Computed values

[r2SCAN+D3(BJ)-ATM] Bi3InSe6 (space group Cmc21), Cd substituting for In, 1 in 4: substitution energy E_sub = 1.14 eV
[HSE] gallium trifluoride(10-10) slab (space group R-3c), 4.3 Å slab (remark: doubtful: the cells may differ in a second way, such as a distortion that only some of them made, so their differences needn't come from the stated change): theoretical band gap = 7.15 eV [experimental value: bulk GaF3 (rhombohedral, R-3c): band gap 9.6 eV]
[rSCAN] CsB3H3 (space group Fm-3m): theoretical width of the largest electronic gap close to EF = 4.534 eV, theoretical E_gap (HOMO-LUMO) = 4.534 eV
[GGA-PBEsol] MgIrPtZn (space group F-43m), Pd substituting for Pt, 1 in 8: mean density of states in a window of roughly ±0.4 eV centred on EF = 0.297 states/eV per atom
[r²SCAN] CsCl-type PdAl, tin substitutional on palladium, dopant: Sn, 6.25%: a = 3.075 Å, mean dopant-site bond length (CN = 8) = 2.807 Å, change in average atomic volume = 2.263 %
[MACE-MPA-0 (machine-learned potential)] Sc5Se8 (space group C2/m), neutral interstitial scandium, 26-atom host supercell, Se-rich regime: E_f = 0.19 eV
[mTASK] CaPt3B (space group P-6m2): mean density of states in a window of roughly ±0.4 eV centred on EF = 0.176 states/eV per atom
[HISS] C15 LuRh2, neutral lutetium vacancy defect, simulation box of 24 atoms: mean density of states in a window of roughly ±0.4 eV centred on EF = 0.489 states/eV per atom
[PET-OMAD-S (machine-learned potential)] La3AuZn2 (space group P4/mmm) (remark: doubtful: it relaxed to a cell whose proportions differ from the given one's by over 8%; without LO-TO splitting): highest-frequency Γ mode without LO–TO splitting = 119 1/cm
[HSE] Pd3InAs (space group P1), neutral indium vacancy defect (site 1 of 2), simulation box of 30 atoms: mean density of states in a window of roughly ±0.4 eV centred on EF = 0.326 states/eV per atom
[GGA-PBEsol] MgFeIr2 (space group P4/mmm): mean density of states in a window of roughly ±0.4 eV centred on EF = 0.881 states/eV per atom, largest on-site spin moment = 2.029 μB
[OFR2] Au3Cu (space group Pm-3m), palladium substitutional on copper, dopant: Pd, 25%: mean density of states in a window of roughly ±0.4 eV centred on EF = 0.305 states/eV per atom